Formula & Space group & Case & Method & Remark & Result \\
\hline
Si$_{0.5}$Ge$_{0.5}$(100)-(2×1) slab whose dimer atoms each carry one H & - & F atom (in F4S, which has no bond to the surface; bonded to S; F-S 1.56 Å; one of 2 alike) of reacted SF6 (split into F4S (with no bond to the surface) and 2 × F (on Si)), adsorbed at an areal density of 0.82/nm² & HSE06 ΔSCF on r2SCAN+rVV10 geometries & its lab check passed, but had no case like this; one random arrangement of the alloy; other products may be lower; less sure, as electrons probably drifted into a level that the hole pulls down; a charge-transfer final state, so the main line may lie higher & core-level F 1s binding energy (from the vacuum level of the adsorbate-free surface, calibrated to one measured line) 692.87 eV \\
H-covered GaN(0001), with one In atom in the nearest like top site that isn't bonded to the site & - & reaction H* + H* → H2(g) (recombinative desorption) at two neighbouring top atoms (Ga-H and Ga-H), H coverage of 3/4 monolayer, surface supercell of 1.05 nm² & transition-state theory on rev-vdW-DF2//r2SCAN+rVV10 & r2SCAN+rVV10 missed its lab check on barriers & log10 of the rate constant of crossing the barrier in s⁻¹ (700 °C) 2.2; log10 of the rate constant of crossing the barrier in s⁻¹ (900 °C) 4.3; log10 of the rate constant of crossing the barrier in s⁻¹ (1100 °C) 5.8 \\
zinc-blende InP & F-43m & vacancy of In next to a vacancy of P, charge +1, spin 1/2, about Cs symmetry, nucleus: P with 4 In at 2.56 Å, 4.09 Å from the atom with the most spin, mean of 2 alike & HSE06 & - & net spin on the atom (in its Voronoi cell) 0.043 electrons; net s spin on the atom (in its PAW sphere) 0.002 electrons; net p spin on the atom (in its PAW sphere) 0.025 electrons \\
Σ17(410)[001] STGB in diamond-cubic Si & - & - & HSE06 & not checked against measurements & grain boundary energy 0.665 J/m² \\
molecular H$_{2}$ at an interstitial site in a-Ga-Zn-O (Ga:Zn atomic ratio 1:5) & - & relative to H$_{2}$ in the gas phase, for E$_{F}$ at the conduction band minimum & HISS & a learned potential made the glass; not checked against measurements & standard deviation over sites beside voids of the formation energy (charge 0, where H2 stays whole) 0.10 eV \\
formation of SiH$_{3}$SiCl$_{3}$ from SiHCl$_{3}$ and SiH$_{2}$ via gas-phase insertion & - & - & r2SCAN-D4//ωB97X-D3(BJ) & the same calculation in ωB97M-V missed its lab check on activation energies; part of the path wasn't followed, so the barrier may be higher & transition-state enthalpy at 298 K (relative to the separated reactants, singlet path, step 2 of 2) -34.6 kJ/mol \\
wurtzite GaN with Dy on 16.7% of the cation sites & - & stress-free, one quasi-random Ga40Dy8N48 cell, uniform polarization reversal through the layered hexagonal structure & r²SCAN & the same calculation in r2SCAN+rVV10 missed its lab check; real films switch at far lower fields & intrinsic coercive field from the path's steepest slope (forward) 30.5 MV/cm; intrinsic coercive field from the path's steepest slope (backward) 30.2 MV/cm \\
a-In–Ga–Zn–O with cation ratio In:Ga:Zn = 3:1:1 & - & O atom (bonded to 2 In and 1 Ga; to 3 In and 1 Ga without the defect; 2.72 Å from the defect) at interstitial H (charge -1; as H on metal; nearest metals In at 1.7 Å, In at 2.1 Å, In at 3.1 Å, In at 3.5 Å and Ga at 4.0 Å) & r²SCAN & such values missed their lab check; a learned potential made the glass; usually not the lowest form at this charge; includes a lasting rearrangement of the glass & quadrupole coupling C_Q of ¹⁷O 3.17 MHz; field-gradient asymmetry η 0.74 \\